DFT results

| Formula | Case | Method | Remark | Bulk energy difference ΔE, parent phase minus monoclinic (P21/c) phase [meV per cation] |
|---|---|---|---|---|
| free-standing (001) slab of polar orthorhombic (Pca21) ZrO2 with 6 cation layers | polar axis c, with 2 H2O taken up on each face per 27 Å² cell, faces named by its polarization as cut | PBEsol on r2SCAN+rVV10 geometries | not checked against measurements | 52.3 |
| free-standing (101) slab of tetragonal (P42/nmc) Hf0.5Zr0.5O2 with 5 cation layers | indexed on a 3.6 × 3.6 × 5.2 Å cell, Hf and Zr in alternate planes, with 4 × (O added as a peroxide) on each face per 45 Å² cell | r2SCAN on r2SCAN+rVV10 geometries | not checked against measurements | 114.1 |
| free-standing (001) slab of polar orthorhombic (Pca21) HfO2 with 8 cation layers | polar axis c, in-plane lattice relaxed, with areas as cut, bare, faces named by its polarization as cut | HSE06 on r2SCAN+rVV10 geometries | not checked against measurements | 72.4 |